Formula & Case & Functional & Remark & E_sol (ref. bulk P) [eV] \\
\hline
excess P atom in non-crystalline Zr41Si11N48 & largest-void insertion with ionic relaxation, mean of the per-site values & r²SCAN & not checked against measurements; a learned potential made the glass & -0.38 \\